DFT results

## In₄GeS₃ [I4/mmm], neutral indium-site vacancy (next to 1 Ge and 5 S), 32-atom supercell
DFT-r2SCAN results
near-Fermi-level density of states (DOS, window half-width ≈ 0.4 eV): 0.200 states/eV per atom

## Sr₂Cu₃InSn₄ [C222], lanthanum-on-strontium substitution, 1-in-6 replacement
DFT-PBEsol results
substitution energy E_sub: -0.46 eV